Computed values

[r2SCAN+U] Cr2VO6 (space group Cm): magnetic moment = 0.56 μB/atom
[r2SCAN+rVV10] Ag2Cu2SeO5 (space group P21): magnetic moment = 0.00 μB/atom
[DFT (r2SCAN)] LaAu3Zn5 (space group P63/mmc): magnetic moment = 0.00 μB/atom
[r2SCAN+U] Fe2O3 (space group P-31c): magnetic moment = 1.00 μB/atom [experiment: Fe2O3 (γ): saturation moment per atom 0.46 μB (0 K)]
[r2SCAN+U] NiOs2O6 (space group P42/mnm) (remark: the magnetic order is undecided): magnetic moment = 0.00 μB/atom
[DFT (r2SCAN)] Al₄Nb₃O₁₃F (space group P3, No. 143): magnetic moment = 0.00 μB/atom
[r2SCANh] SrTa3O6 (space group Immm): magnetic moment = 0.00 μB/atom
[DFT (r2SCAN)] Sr₂Y₂O₅ (space group Pbam, No. 55): magnetic moment = 0.00 μB/atom
[r2SCAN+U] CuCrTiO₄ (space group P2₁, No. 4): magnetic moment = 0.00 μB/atom
[DFT (r2SCAN)] ScGa₃O₆ (space group Ia-3, No. 206): magnetic moment = 0.00 μB/atom
[r2SCAN+rVV10] ZrV₂S₅ (space group C2/m, No. 12) (remark: the magnetic order is undecided): magnetic moment = 0.49 μB/atom
[DFT (r2SCAN)] CrSb₂O₄ (space group P4₂/mbc, No. 135): magnetic moment = 0.00 μB/atom